Compound  Case  Functional  Remark  ²⁷Al isotropic hyperfine coupling constant [MHz]  ²⁷Al anisotropic hyperfine constant b (A∥ = a + 2b) [MHz]
w-aluminum nitride  defect pair of substitutional silicon on the aluminum site and substitutional titanium on the aluminum site, charge 0, spin 1, about C1 symmetry, nucleus: Al with 4 N at 1.83 to 1.91 Å, 3.14 Å from the atom with the most spin  PBEsol on HSE06 geometries  the isotropic part lacks core polarization  6.46  0.57